K2O6Sr2U [C2/m, No. 12]
functional: r2SCAN shifted to the HSE06 gap
photon energy hν at the 1 per micron onset of direct absorption: 4.86 eV
calculated energy difference ΔE (absorption onset minus band gap): 0.60 eV
photon energy hν at the 10 per micron onset of direct absorption: 5.18 eV
direct optical absorption coefficient α at λ = 589 nm: 0.00 per μm
ideal solar cell efficiency η (thickness L = 0.5 μm, direct absorption): 0.0 %